WC gives the (0001) facet of AuCo₂Sc₄ (R-3m) (thickness t = 7.1 Å) a vacuum work function of 1.96 eV.